Computed values

We ran DFT-r2SCAN on an In atom (bonded to 6 O; 3.11 Å from the defect) at interstitial H (charge -1; as H on metal; nearest metals Zn at 1.8 Å, In at 1.9 Å, Zn at 2.5 Å, Ga at 2.8 Å and In at 3.1 Å) in low-density amorphous InGaZnO4 (5.53 g/cm³) (remark: not checked against measurements; a learned potential made the glass; usually not the lowest form at this charge; without the cell's charged background, about 0.2 eV higher per unit of positive charge; with the core hole its sign may differ) and found that its initial-state ΔBE(In 1s) vs. the In mean in the defect-free film is -0.17 eV and its initial-state chemical shift of the In 1s XPS binding energy from the same atom's defect-free value is -0.06 eV.